Calculated properties

HfZrO4 (Pc), Al on Zr's site next to Ta on Hf's site, polar orthorhombic phase, Hf and Zr in alternate (001) planes, charge +1, spin 1/2, about C1 symmetry, nucleus: Ta with 7 O at 1.93 to 2.22 Å, part of the defect, 3.25 Å from the atom with the most spin by HSE06 (remark: transition-metal guests' couplings missed their lab check; a lower, rearranged state exists; the PAW potential made test molecules' isotropic parts too large; the isotropic part lacks core polarization; in a test radical the isotropic part was over 25% off the all-electron value) => tantalum-181 hyperfine A-tensor principal value closest to zero -4.07 MHz, principal ¹⁸¹Ta HFCC (second largest in magnitude) -4.90 MHz, tantalum-181 principal hyperfine parameter of greatest magnitude -5.13 MHz
monoclinic ZrO2 (P21/c), Ta on Zr's site next to interstitial H, charge +1, spin 1/2, about C1 symmetry, nucleus: Ta with 7 O at 2.06 to 2.20 Å and 1 H at 2.36 Å, part of the defect and with the most spin by HSE06 (remark: transition-metal guests' couplings missed their lab check; this charge is never the stable one; much of the isotropic part may be the PAW potential's error; the PAW potential made test molecules' isotropic parts too large; the orbital term is left out, and may be large; the isotropic part lacks core polarization; in a test radical the isotropic part was over 25% off the all-electron value) => tantalum-181 hyperfine A-tensor principal value closest to zero -357 MHz, principal ¹⁸¹Ta HFCC (second largest in magnitude) -409 MHz, tantalum-181 principal hyperfine parameter of greatest magnitude -583 MHz
o-hafnia (Pca2_1), (Y_Hf–Ta_Hf) defect complex, charge +1, spin 1/2, about C1 symmetry, nucleus: Ta with 7 O at 1.92 to 2.25 Å, part of the defect, 4.84 Å from the atom with the most spin by HSE06 (remark: transition-metal guests' couplings missed their lab check; the PAW potential made test molecules' isotropic parts too large; the electron may be partly the host's own; the isotropic part lacks core polarization; in a test radical the isotropic part was over 25% off the all-electron value) => tantalum-181 hyperfine A-tensor principal value closest to zero 0.08 MHz, principal ¹⁸¹Ta HFCC (second largest in magnitude) 0.20 MHz, tantalum-181 principal hyperfine parameter of greatest magnitude 0.61 MHz